Calculated properties

Pd₂Mn (Pnma, no. 62), (2 1 0) facet
functional: r²SCAN
work function Φ: 4.66 eV

In₆Ba (Cmmm, no. 65), (0 4 1) facet
functional: r²SCAN
work function Φ: 3.74 eV

Gd3Co2Ge4 (C2/m), (20-3) surface
functional: r²SCAN
work function Φ: 3.49 eV

TiV5 (P-1), (110) surface
functional: GGA-PBEsol
work function Φ: 3.98 eV

VCr₂O₆ (P4₂/mnm, no. 136), (1 0 0) facet
functional: r²SCAN
work function Φ: 6.60 eV

Y₂SiSe (I4₁/amd, no. 141), (1 0 0) facet
functional: r2SCAN+rVV10
work function Φ: 3.81 eV

NiAsO3 (P-31m), (0001) surface
functional: r2SCAN+U
work function Φ: 5.89 eV

Ba3PdIn2 (C2/c), (010) surface
functional: r²SCAN
work function Φ: 1.91 eV

FeMnGe₂ (P2₁, no. 4), (1 0 0) facet
functional: r²SCAN
work function Φ: 4.52 eV

Fe₂YGe₂ (I4/mmm, no. 139), (1 0 3) facet
functional: r²SCAN
work function Φ: 4.03 eV

CaPd3P2 (C2/m), (201) surface
functional: r²SCAN
work function Φ: 3.55 eV

E-phase NiTiSi, (0 1 3) facet, ISPIN = 1
functional: r²SCAN
work function Φ: 4.41 eV

A15 V3Ir (Pm-3n), (111) surface
functional: r²SCAN
work function Φ: 4.05 eV

CuCo₂Fe₈ (C2/m, no. 12), (1 0 1) facet
functional: r²SCAN
work function Φ: 3.96 eV

Al₂Fe₃Ge (P-3m1, no. 164), (10-10) facet
functional: r²SCAN
work function Φ: 4.43 eV

Ir₇Dy₃B₂ (R-3m, no. 166), (11-26) facet
functional: r²SCAN
work function Φ: 4.24 eV

SnZn₂Zr (P4/mmm, no. 123), (1 1 1) facet
functional: r²SCAN
work function Φ: 4.35 eV

WTa₃Ti₂ (P-1, no. 2), (0 1 1) facet
functional: r²SCAN
work function Φ: 3.51 eV

Ta₅B₆ (Cmmm, no. 65), (1 3 1) facet
functional: r²SCAN
work function Φ: 4.37 eV

NiAg₃F₆ (P2₁/c, no. 14), (1 0 -2) facet
functional: r²SCAN
work function Φ: 6.25 eV

Co4Pt3 (I4/mmm), (103) surface
functional: r²SCAN
work function Φ: 4.84 eV

IrMoSi (Pnma, no. 62), (1 1 1) facet
functional: r²SCAN
work function Φ: 4.54 eV

orthorhombic Ni₂Ge, (0 1 3) facet, ISPIN = 1
functional: r²SCAN
work function Φ: 4.94 eV

BiAgMg (F-43m, no. 216), (1 0 0) facet
functional: r2SCAN+rVV10
work function Φ: 4.13 eV